Simulation summary

With DFT (r2SCAN), we obtain for yttrium chromium carbide (YCr2C2) (space group Fddd) a per-atom electron population of the occupied Y(4d) states of 2.0, a per-atom electron population of the occupied Cr(3d) states of 5.0, a centroid of the occupied Cr 3d PDOS (E_F = 0) of -2.62 eV, a per-atom electron population of the occupied C(2p) states of 3.3 and a centroid of the occupied C 2p PDOS (E_F = 0) of -3.98 eV. With r2SCAN+rVV10, we obtain for C14H10MnN6Ni (space group C2/m) a per-atom electron population of the occupied N(2p) states of 3.5, a N 2p-band center vs. VBM (occupied states) of -4.80 eV, a per-atom electron population of the occupied H(1s) states of 0.6 and a H 1s-band center vs. VBM (occupied states) of -6.82 eV. Calculations on Rh3Pt8Cu2 intermetallic (space group P-1) with DFT (r2SCAN) yield a per-atom electron population of the occupied Rh(4d) states of 8.2, a centroid of the occupied Rh 4d PDOS (E_F = 0) of -2.63 eV, a per-atom electron population of the occupied Pt(5d) states of 8.9, a centroid of the occupied Pt 5d PDOS (E_F = 0) of -3.59 eV, a per-atom electron population of the occupied Cu(3d) states of 9.7 and a centroid of the occupied Cu 3d PDOS (E_F = 0) of -2.32 eV. Calculations on Mg16PdAl12 intermetallic (space group Cm) with DFT (r2SCAN) yield a per-atom electron population of the occupied Pd(4d) states of 9.5, a centroid of the occupied Pd 4d PDOS (E_F = 0) of -3.66 eV, a per-atom electron population of the occupied Al(3p) states of 3.0 and a centroid of the occupied Al 3p PDOS (E_F = 0) of -3.25 eV. With r2SCAN+rVV10, we obtain for rubidium rhodium iridium antimonide (RbRhIrSb2) (space group I-4m2) a per-atom electron population of the occupied Rb(4p) states of 6.0, a centroid of the occupied Rb 4p PDOS (E_F = 0) of -12.70 eV, a per-atom electron population of the occupied Rh(4d) states of 8.4, a centroid of the occupied Rh 4d PDOS (E_F = 0) of -3.00 eV, a per-atom electron population of the occupied Ir(5d) states of 8.2 and a centroid of the occupied Ir 5d PDOS (E_F = 0) of -3.23 eV. With DFT (r2SCAN), we obtain for lanthanum platinum silicide (LaPtSi) (space group P2_13) a per-atom electron population of the occupied La(5d) states of 2.1, a centroid of the occupied La 5d PDOS (E_F = 0) of -2.40 eV, a per-atom electron population of the occupied La(4f) states of 0.2, a centroid of the occupied La 4f PDOS (E_F = 0) of -1.97 eV, a per-atom electron population of the occupied Pt(5d) states of 9.0 and a centroid of the occupied Pt 5d PDOS (E_F = 0) of -3.99 eV. Calculations on InRhCl6 (space group C2) with r2SCAN+rVV10 yield a per-atom electron population of the occupied In(5s) states of 0.9, an In 5s-band center vs. VBM (occupied states) of -6.69 eV, a per-atom electron population of the occupied In(5p) states of 1.4, a per-atom electron population of the occupied Rh(4d) states of 7.6, a Rh 4d-band center vs. VBM (occupied states) of -2.09 eV and a per-atom electron population of the occupied Cl(3p) states of 5.3. Calculations on V3Mn2Al2 intermetallic (space group R-3m) with DFT (r2SCAN) yield a per-atom electron population of the occupied V(3d) states of 4.0, a centroid of the occupied V 3d PDOS (E_F = 0) of -1.47 eV, a per-atom electron population of the occupied Mn(3d) states of 5.8, a centroid of the occupied Mn 3d PDOS (E_F = 0) of -2.40 eV, a per-atom electron population of the occupied Al(3p) states of 2.6 and a centroid of the occupied Al 3p PDOS (E_F = 0) of -3.05 eV. With DFT (r2SCAN), we obtain for BaSrMg2 intermetallic (space group Fm-3m) a per-atom electron population of the occupied Ba(5p) states of 6.0 and a centroid of the occupied Ba 5p PDOS (E_F = 0) of -14.09 eV. With DFT (r2SCAN), we obtain for Ti2TaAuC (space group P4/mmm) a per-atom electron population of the occupied C(2p) states of 3.4 and a centroid of the occupied C 2p PDOS (E_F = 0) of -4.08 eV. With r2SCAN+rVV10, we obtain for C6H10N6O4 (space group P-1) a per-atom electron population of the occupied N(2p) states of 4.0 and a N 2p-band center vs. VBM (occupied states) of -4.72 eV. With DFT (r2SCAN), we obtain for Sc4Pd2AuIn intermetallic (space group R-3m) a per-atom electron population of the occupied In(5s) states of 1.3, a centroid of the occupied In 5s PDOS (E_F = 0) of -6.08 eV, a per-atom electron population of the occupied In(5p) states of 2.8 and a centroid of the occupied In 5p PDOS (E_F = 0) of -2.39 eV. Calculations on potassium scandium plutonium sulfide (K4ScPu3S8) (space group R-3m) with r2SCAN+rVV10 yield a per-atom electron population of the occupied K(3p) states of 6.0, a K 3p-band center vs. VBM (occupied states) of -14.32 eV, a per-atom electron population of the occupied Sc(3d) states of 1.5, a per-atom electron population of the occupied Pu(6d) states of 2.0, a per-atom electron population of the occupied Pu(5f) states of 5.3 and a Pu 5f-band center vs. VBM (occupied states) of -0.78 eV. Calculations on Zr2Pt2In intermetallic (space group P4/mbm) with DFT (r2SCAN) yield a per-atom electron population of the occupied Zr(4d) states of 3.0, a centroid of the occupied Zr 4d PDOS (E_F = 0) of -2.87 eV, a per-atom electron population of the occupied Pt(5d) states of 8.9, a centroid of the occupied Pt 5d PDOS (E_F = 0) of -4.02 eV, a per-atom electron population of the occupied In(5s) states of 1.2 and a centroid of the occupied In 5s PDOS (E_F = 0) of -6.16 eV. Calculations on V2Zr2GeSi (space group P4mm) with DFT (r2SCAN) yield a per-atom electron population of the occupied Zr(4d) states of 3.1, a centroid of the occupied Zr 4d PDOS (E_F = 0) of -1.89 eV, a per-atom electron population of the occupied V(3d) states of 4.0, a centroid of the occupied V 3d PDOS (E_F = 0) of -1.58 eV, a per-atom electron population of the occupied Ge(4s) states of 1.3 and a centroid of the occupied Ge 4s PDOS (E_F = 0) of -9.16 eV. With DFT (r2SCAN), we obtain for CaTiO3 (space group Cmcm) a per-atom electron population of the occupied Ti(3d) states of 2.0, a Ti 3d-band center vs. VBM (occupied states) of -3.28 eV, a per-atom electron population of the occupied O(2p) states of 5.1 and an O 2p-band center vs. VBM (occupied states) of -2.20 eV.